Task: estimate the HSE06 on r2SCAN geometries result for an In atom (neighbours O at 2.06, 2.11, 2.19 and 2.28 Å; H at 1.80 Å; nearest metal Ga at 3.23 Å; 1.8 Å from the defect) at an O vacancy holding one H (charge 0; as H on metal; the missing O was bonded to 4 In; nearest metals In at 2.2 Å, In at 2.3 Å, In at 2.6 Å, In at 2.7 Å and Ga at 3.6 Å) in amorphous InGaZnO4 of low density (5.53 g/cm³) (remark: a learned potential made the glass; this form is never the stable one in HSE06).
Answer: integrated s spin density within the atom's PAW sphere 0.013 electrons, α minus β p-electron population in the atom's PAW sphere 0.011 electrons and d component of the site-projected spin magnetisation (PAW sphere) 0.002 electrons

Task: estimate the PBE0-D3(BJ)/SMD//B3LYP-D4 result for aqueous Si–N bond cleavage in SiF₃-NHSiH₃ (Si3N4 cluster model) by H2O with the assistance of H₂SO₄ (3 further explicit waters, etchant at 1 mol/L, its parts already together, associative path) (remark: this method missed its lab check).
Answer: ΔG(TS4) vs. separated reactants (Si-O breaks, H transfer, 25 °C) 17.2 kJ/mol and ΔG of adduct intermediate IM4 with respect to the separate reactants at 25 °C -12.5 kJ/mol

Q: What does rev-vdW-DF2 give for HCOOH/Ir(211) (methylcyclopentadienyl precoverage 1.6 nm⁻²) (1.82 nm² cell)?
A: The q_ads (Bader) is -0.03 e, the ΔWF on adsorption is -0.23 eV and the top harmonic vibrational frequency of the adsorbed species is 3014 1/cm.

Q: What does PBEsol on r2SCAN geometries give for rhenium diffusion by exchange with a vacancy in hexagonal AlTa₂C (No. 194) (on Al's site, paired with a vacancy of Al) (remark: not checked against measurements; activation energies built on it missed their lab check)?
A: The migration energy in the (001) plane is 1.38 eV and the maximum saddle-point energy of the dopant-moving jumps, with the lowest dopant–vacancy pair as zero is 1.38 eV.

Task: estimate the r2SCAN-D4//ωB97X-D3(BJ) result for the gas-phase insertion Ti(N(CH3)2)2Cl2 + SiCl2 → Ti(N(CH3)2)2(SiCl3)Cl (remark: the same calculation in ωB97M-V missed its lab check on activation energies).
Answer: ΔH‡(298 K) relative to separated reactants on the singlet surface -46.8 kJ/mol

Q: What does HSE06 give for the B_Ga–P_N center in gallium nitride (charge +1, spin 1/2, about Cs symmetry, nucleus: B with 3 N at 1.57 to 1.58 Å and 1 P at 2.15 Å, part of the defect, 2.15 Å from the atom with the most spin) (remark: this charge is never the stable one; in a test radical the isotropic part was over 25% off the all-electron value)?
A: The principal ¹¹B hyperfine coupling constant of smallest magnitude is -13.4 MHz, the intermediate-magnitude principal value of the ¹¹B hyperfine tensor is -27.5 MHz, the principal ¹¹B hyperfine coupling constant with the largest absolute value is -27.6 MHz and the core polarisation term of the ¹¹B isotropic HFCC is -3.26 MHz.

Task: estimate the transition-state theory on HSE06-D3(BJ)//r2SCAN+rVV10 result for the etch step (*O)SiCl3 + HCl(g) → *OH + SiCl4(g) (HCl breaking the last Si-O back bond; once the site has reacted with 2 HCl) on α-cristobalite SiO₂(101) surface with a coverage of 4.9 Cl/nm² (1.63 nm² cell) (remark: r2SCAN+rVV10 missed its lab check on barriers).
Answer: log10 reaction rate (s⁻¹ per free site, from gas, 1 Torr, 25 °C) -19.1, log10 reaction rate (s⁻¹ per free site, from gas, 1 Torr, 250 °C) -10.1, log10 reaction rate (s⁻¹ per free site, from gas, 1 Torr, 600 °C) -5.2, log10 k (k in s⁻¹, reaction from the adsorbed state, 25 °C) -13.8 and log10 k (k in s⁻¹, reaction from the adsorbed state, 250 °C) -3.4

Q: What does r2SCAN+rVV10 give for MeCpPtMe3/Cu(100), bare surface (coverage 0.99 per nm², intact) (remark: partly dissociated, with a bond stretched by over 18%)?
A: The adsorbate net charge from Bader analysis is -0.65 e and the adsorbate-induced work-function shift, Δφ is -0.86 eV.

Task: estimate the PBEsol on r2SCAN geometries result for Rh migration by the vacancy mechanism in Ta2C (P-3m1) (on Ta's site, paired with a vacancy of Ta) (remark: the same calculation in r2SCAN missed its lab check).
Answer: extrinsic diffusion activation energy (fixed vacancy concentration) 2.67 eV

Q: What does dielectric-dependent r2SCAN hybrid on r2SCAN geometries give for Cu_Al at the P core of the 30° Shockley partial dislocation in cubic aluminum phosphide (No. 216) (Burgers vector 1/6⟨112⟩, line along ⟨110⟩, glide plane (111), core structure: glide set, with its core atoms paired along the line, one defect per 15.5 Å of line) (remark: the same calculation in r2SCAN missed its lab check in Si; includes the potential of a charged line, which depends on the cell)?
A: The defect–dislocation interaction energy at defect charge q = -1, with attraction counted as positive is 1.00 eV.

Task: estimate the PBEsol (partly with r2SCAN force constants) + T-matrix and Boltzmann transport result for the point defect Co_Hf in m-hafnium oxide (charge -2, 3 unpaired electrons, no free-carrier scattering, averaged over directions) (remark: the same calculation in r2SCAN missed its lab check on dopants that give free carriers; the defect's scattering is probably a little low; leaves out scattering by the defect's spin or reorientation; the host's anharmonic force constants fit less well than usual).
Answer: defect density required to reduce the lattice thermal conductivity by 10% at 300 K 5.6e+19 cm^-3 and defect density required to reduce the lattice thermal conductivity by 50% at 300 K 8.2e+20 cm^-3

Task: estimate the r²SCAN result for an O vacancy plus N close to the interface between orthorhombic-phase Hf₀.₅Zr₀.₅O₂(100) and amorphous Al₂O₃ (0.0 Å into the amorphous Al2O3 from interface 1) (remark: one site in one model; a lower structure may be missing; not checked against measurements).
Answer: N binding energy at fixed charge state q = +2 (free-atom reference, positive = bound) 1.76 eV and binding energy (positive if bound) relative to a free N atom (Fermi level at mid-gap of orthorhombic Hf0.5Zr0.5O2) 4.17 eV

Task: estimate the PBEsol result for diffusion of the interstitial N along the coincidence interface of C54 TiSi2(001) with Ru(0001) (matched at 1:3 surface cells, rotated by 29.9°, Ru strained by 2% and 1.4%, with a the shortest axis and c the longest) (remark: the same calculation in r2SCAN missed its lab check; an idealized interface).
Answer: migration barrier Em, [110] direction 0.65 eV, migration activation energy in-plane, at right angles to [110] 0.73 eV, minimum migration barrier over directions, relative to the bulk value -0.16 eV and migration barrier in the easiest direction minus the bulk's, plus the segregation energy -0.50 eV

Q: What does r²SCAN give for an O atom (bonded to 3 In; 2.54 Å from the defect) at an O vacancy (charge 0; the missing O was bonded to 3 In and 1 Zn; nearest metals In at 1.7 Å, Zn at 1.8 Å, In at 2.1 Å, In at 2.6 Å and Zn at 3.5 Å) in amorphous In-Ga-Zn oxide (In:Ga:Zn = 2:1:2) (remark: not checked against measurements; a learned potential made the glass; with the core hole its sign may differ)?
A: The initial-state O 1s core-level binding energy shift relative to the O average in the defect-free film is -0.34 eV and the O 1s binding energy shift without final-state effects, relative to the same atom in the absence of the defect is 0.25 eV.

Q: What does PBEsol on r2SCAN geometries give for an excess P atom in non-crystalline Ta₄N (relaxed from the largest voids, mean over sites) (remark: not checked against measurements; a learned potential made the glass)?
A: The solution energy with respect to elemental bulk P is -2.58 eV.

Task: estimate the HSE06 ΔSCF on r2SCAN+rVV10 geometries result for a surface O atom (bonded to 2 Zr, and to Ti of the adsorbate; 0.9 Å below the adsorbate-free surface's top heavy atom; one of 2 alike) beside the adsorbed product of the step O-H* + Ti(OiPr)4 → O-Ti(OiPr)3* + iPrOH on (001)-oriented monoclinic ZrO₂ after surface hydroxylation (7.5 × 10¹⁴ OH/cm² in bridging sites) (coverage 0.93 per nm²) (remark: its lab check passed, but had no case like this; the product may have lower forms).
Answer: O 1s binding energy (referenced to the vacuum level of the adsorbate-free surface, calibrated to one measured line) 534.67 eV and oxygen 1s core-electron binding energy shift (ΔCEBE) from the same level in the substrate -0.37 eV

Q: What does r2SCAN ΔSCF on r2SCAN+rVV10 geometries give for a C atom (bonded to 3 H and Pt, and to Mo of the surface; one of 2 alike) of intact adsorbed Pt(MeCp)Me3 on clean (110) surface of molybdenum (coverage 0.89 per nm²) (remark: its lab check passed, but had no case like this; partly dissociated, with a bond stretched by over 18%)?
A: The BE(C 1s) relative to the Fermi edge with single-line experimental calibration is 284.01 eV.

Q: What does PBEsol ΔSCF on HSE06 geometries give for a C atom (bonded to 1 H at 1.09 Å and 3 Si at 1.86 to 1.87 Å; bonded to the added H; 3.9 Å into the 4H-SiC from the interface at the Si face (0001) of 4H-SiC) at a Si vacancy with added 2 H (charge 0; 3.0 Å into the 4H-SiC from the interface at the Si face (0001) of 4H-SiC) in a stack of SiO₂/4H-SiC (polar faces) (remark: atoms' shifts narrowly missed their lab check; one small model of the interface)?
A: The defect-induced shift in the C 1s binding energy of the same atom is -0.06 eV, the C 1s binding-energy shift excluding final-state screening, vs. the same atom with no defect is -0.27 eV and the final-state (screening) contribution to the C 1s binding energy shift relative to the same atom in the defect-free structure is 0.21 eV.

Q: What does HISS give for a vacancy of O in ZrSiO4 (I41/amd) (net spin 0 μB at charge 0 and 1 μB at charge -1)?
A: The configuration coordinate displacement ΔQ for the 0/-1 transition is 1.61 amu^½ Å and the largest single-atom relaxation between charge states 0 and -1 is 0.11 angstrom.

Task: estimate the TASK on r2SCAN+rVV10 geometries result for γ-InSe (R3m) with 3.12 % of the Se atoms substituted by P, i.e. 5.3×10²⁰ P per cm³ (bulk layered crystal, periodic array of neutral dopants, site beside 3 In (in its layer's lower half, along z), at the undoped r2SCAN+rVV10 lattice, site symmetry 3m, no spin-orbit coupling) (remark: not checked against measurements; another form is close in energy, and other methods may prefer it).
Answer: zone-folding-corrected Fermi velocity ratio vF(doped)/vF(undoped band) 0.98, spectral weight of the unfolded band at the Fermi surface 70 %, relative P weight in the band's Fermi-surface states 16 % and Fermi-surface band character from the original atom on the dopant site, before substitution 2.3 %

Task: estimate the PBEsol on r2SCAN geometries result for an O vacancy (1.4 Å outside the electrode's outer plane; nearest its centre are W at 1.9 Å, Al at 2.0 Å and W at 2.1 Å) in a stack of amorphous Al2O3 between W(110) electrodes with 6.2 more O per nm² (remark: atoms' shifts narrowly missed their lab check; one small model of the interface; the stack has a lower, rebuilt form).
Answer: initial-state contribution to the defect-induced W 4f binding-energy shift of an atom 1.9 Å from the defect's center -0.25 eV, initial-state contribution to the defect-induced Al 2p binding-energy shift of an atom 2.0 Å from the defect's center -0.07 eV, initial-state contribution to the defect-induced W 4f binding-energy shift of an atom 2.1 Å from the defect's center -0.37 eV, initial-state contribution to the defect-induced W 4f binding-energy shift of an atom 2.4 Å from the defect's center -0.25 eV, initial-state contribution to the defect-induced O 1s binding-energy shift of an atom 2.5 Å from the defect's center -0.03 eV and initial-state contribution to the defect-induced O 1s binding-energy shift of an atom 2.6 Å from the defect's center 0.04 eV

Task: estimate the ωB97M-V/SMD//B3LYP-D4 with no outer waters and a literature proton hydration energy result for the reaction of [NbO(OH)₃(H₂O)₂] with H⁺ and Br⁻ in water to give [NbOBr(OH)₂(H₂O)₂] and H₂O (remark: not checked against measurements, and ωB97M-V/SMD's mean absolute error on binding constants is 9.3 log units).
Answer: decadic logarithm of Keq at 25 °C 2.8 and standard Gibbs free energy change for the reaction at 25 °C -15.9 kJ/mol

Task: estimate the optB86b-vdW on r2SCAN geometries result for dissolved Ge in MoP (P-6m2) (rich limits set by the pure elements or spontaneous vacancies, ignoring other compounds) (remark: not checked against measurements).
Answer: equilibrium interstitial diffusion activation energy Q in the Mo-rich limit, measured from its lowest-energy site 7.33 eV and equilibrium interstitial diffusion activation energy Q in the P-rich limit, measured from its lowest-energy site 5.96 eV

Q: What does harmonic transition-state theory on RPBE//rev-vdW-DF2 give for the reaction AlCpI2* → AlCpI* + I* on Al/Co-terminated CoAl(110) (remark: a bond is so stretched that an adsorbate may be little more than its pieces; an adsorbate's ring lies on the surface, and has nearly left its metal; close to its periodic image, so may depend on the cell's size)?
A: The log10 of the forward rate coefficient in s⁻¹ at 200 °C is 8.7, the log10 of the forward rate coefficient in s⁻¹ at 300 °C is 9.4 and the log10 of the forward rate coefficient in s⁻¹ at 400 °C is 9.8.